Within HSE, Cs2LiLaBi2 in P42/nmc is found to have a calculated min. direct gap of 1.59 eV.
Th3Pt3As4 in I-43d, #220 was studied in r2SCAN with spin-orbit coupling, where its r2SCAN+SOC band gap equals 0.72 eV.
Co3Al3Cr2O12 in R3 was studied in r²SCAN, where its ΔHf equals -2.32 eV atom⁻¹.
Within r2SCAN+rVV10, HgPdF6 in R-3 is found to have a calculated band gap of 2.11 eV.